Within DFT (r2SCAN), Y3RhPd2In2Sn in Amm2 is found to have a DOS within ~0.2 eV of E_F of 0.644 states/eV per atom.

Nb5Cu in P2/m was studied in MACE-MPA-0 (machine-learned potential), where its compression modulus equals 167 GPa.

The point defect Zn_Ag (site 1 of 2) in Ag2HgBr2I2 in C2 (1 in 10) was studied in r2SCAN+D3(BJ), where its calculated width of the largest electronic gap close to E_F equals 1.301 eV and its calculated ε(lowest unoccupied) − ε(highest occupied) equals 0.000 eV.

Within PET-MAD-S 1.6 (machine-learned potential), Sr3Pd2Sn3 in C2/m is found to have a lowest q = 0 optical phonon frequency ν_opt (minus sign if imaginary) of -26.43 cm-1.

Within PBEsol+DMFT, a (10-10) slab of CdCo2F6 in P-31m (4.5 Å film) is found to have a max. long-lived d moment (PM state) of 2.948 μB and a highest instantaneous on-site magnetic moment of the d electrons of 2.960 μB.

Within hybrid DFT (HSE06), tungsten tetraboride in Immm is found to have a calculated band gap E_g of 0.00 eV.

A (001) slab of Ti4MoC4 in I4/m (8.6 Å film) was studied in DFT (r2SCAN), where its surface energy σ equals 1.75 J/m2.

A (010) slab of ScHfGe4 in Amm2 (3.8 Å film) was studied in r2SCAN+SOC (remark: doubtful: it includes the strain energy of another functional's geometry), where its surface energy σ equals 1.39 J/m2.

A (11-20) slab of Mg2Pd3Sn2 in R3m (6.7 Å film) was studied in DFT-PBEsol, where its surface energy σ equals 1.07 J/m2.

Within DFT-PBEsol, the neutral point defect v_Mg in MgZn2S3 in I-4m2 (30-atom cell, from the pure elements) is found to have a defect formation enthalpy ΔH_f of 5.50 eV.

Within DFT (r2SCAN), a vanadium dopant on a hafnium site in HfNb3WC5 in R3m (1 in 4) is found to have an a of 3.160 Å, a c-axis lattice parameter of 38.68 Å, a mean dopant-site bond length (CN = 6) of 2.216 Å and a change in average atomic volume of -1.197 %.

Within r2SCAN+SOC, a (11-20) slab of Sc4GaGeC2 in P-6m2 (6.5 Å film) (remark: doubtful: it includes the strain energy of another functional's geometry) is found to have a surface energy σ of 1.39 J/m2.

A (10-10) slab of La3Pt2In3 in P-62m (6.7 Å film) was studied in hybrid DFT (HSE06), where its calculated band gap E_g equals 0.00 eV.

Within hybrid DFT (HSE06), the point defect I_Se (6-fold site) in SrCaMnSe3 in Cmcm (1 in 18) (remark: not the ground state) is found to have a calculated width of the largest electronic gap close to E_F of 1.890 eV, a calculated ε(lowest unoccupied) − ε(highest occupied) of 0.082 eV, a net spin magnetic moment per cell of 29 μB and a largest atomic spin magnetic moment of 4.436 μB.

The neutral point defect C_i in Sc5CSe4 in I4/m (30-atom cell, from the pure elements) was studied in AM05 (remark: doubtful: it includes the strain energy of another functional's geometry), where its defect formation enthalpy ΔH_f equals -0.60 eV.

A (110) slab of Pd2P in Fm-3m (10.0 Å film) was studied in vdW-DF3-opt2, where its DOS within ~0.2 eV of E_F equals 0.683 states/eV per atom.

Within r2SCAN+D3(BJ)-ATM, the point defect Hf_Zr in Zr2AuB2 in Cmmm (1 in 12) is found to have a DOS within ~0.4 eV of E_F of 0.443 states/eV per atom.

The point defect Zn_Li in LiBa2CuP2 in P-6m2 (1 in 4) was studied in PBEsol+D3(BJ) (remark: doubtful: it includes the strain energy of another functional's geometry), where its substitutional energy equals 0.61 eV.

The point defect Fe_Ni in NiB2SiO6 in R-3 (1 in 7) was studied in hybrid DFT (HSE06) (remark: doubtful), where its calculated width of the largest electronic gap close to E_F equals 3.502 eV.

A (0001) slab of Nb3W in R-3m (5.6 Å film) was studied in PET-MAD-S 1.6 (machine-learned potential), where its surface energy σ equals 2.93 J/m2.

Within r2SCAN+rVV10, a (110) slab of Co2Pd2Ni3 in Imm2 (10.4 Å film) is found to have a calculated band gap E_g of 0.00 eV.

Within MVS, La3Zn2Ga in Cmmm is found to have a DOS within ~0.4 eV of E_F of 0.858 states/eV per atom.

Fe7Co in P-6m2 was studied in DFT (r2SCAN), where its formation energy from the elements equals 0.63 eV per atom.

Within DFT-PBEsol, the neutral point defect C_i in Ba2ScPbO6 in Fm-3m (30-atom cell) (remark: doubtful: the average over energy may be far from the value at the Fermi level itself, and can even change the other way) is found to have a DOS within ~0.4 eV of E_F of 0.089 states/eV per atom.

A (100)-oriented film of LaBi3 (about 9 Å thick ({110} on the underlying tetragonal axes)) was studied in hybrid DFT (HSE06), where its DOS within ~0.2 eV of E_F equals 0.481 states/eV per atom.

The point defect Rh_Cu in L12 AuCu3 (16.7% Rh) was studied in DFT (r2SCAN), where its DOS within ~0.4 eV of E_F equals 0.422 states/eV per atom.

Within r2SCAN+SOC, the point defect Si_As (site 1 of 4) in Hf3Ni4As4 in P1 (1 in 12) is found to have a DOS within ~0.4 eV of E_F of 0.340 states/eV per atom.

WPt5 in Cmmm was studied in DFT-PBEsol, where its formation energy from the elements equals -0.22 eV per atom.

Within DFT-PBEsol, SnSi6CGe6 in P1 (remark: doubtful: it relaxed to a cell whose proportions differ from the given one's by over 8%) is found to have a DOS within ~0.4 eV of E_F of 0.093 states/eV per atom.

A sheet of ZrSe5 in Cmcm (1 layer) was studied in r2SCAN+D3(BJ), where its average nearest-neighbor distance equals 2.546 Å, its vertical distance between the top and bottom atoms equals 5.289 Å, its a equals 3.712 Å and its b lattice parameter equals 12.35 Å.

Within HSE06+D3(BJ), Y2OBr2 in C2/m is found to have a calculated band gap E_g of 0.40 eV.

Within DSH, the point defect Bi_As (site 4 of 5) in Ga7AlP3As5 in Cm (1 in 10) is found to have a calculated width of the largest electronic gap close to E_F of 1.455 eV and a calculated ε(lowest unoccupied) − ε(highest occupied) of 1.455 eV.